Calculated properties

Q: What does PET-OMat-S (machine-learned potential) give for Cr1 Ru2 [Pnma, no. 62]?
A: The cell volume per atom is 13 Å³/atom.

Q: What does DFT-PBEsol give for a (11-20)-oriented surface of Ag1 Al3 Ni1 Pt1 [P3m1, no. 156] (8.6 Å thick film)?
A: The average DOS within approximately ±0.2 eV of the Fermi level is 0.414 states/eV per atom.